DD-r²SCAN gives Si-site Sn in alpha-quartz O2Si (P3_221) (total spin moment of 0 μB in the 0 charge state and 1 μB in the -1 charge state) (remark: the same atoms are lower as another defect; one vibration describes it poorly; such values missed their lab check) a HR factor, q = 0, starting at the q = -1 geometry of 94, an effective phonon frequency ħΩ for charge state 0 in the 0/-1 configuration coordinate diagram of 22 meV, a HR factor, q = -1, starting at the q = 0 geometry of 58, an effective phonon frequency ħΩ for charge state -1 in the 0/-1 configuration coordinate diagram of 27 meV and a free-to-bound emission linewidth at 0 K (hole capture in charge state -1) of 0.65 eV.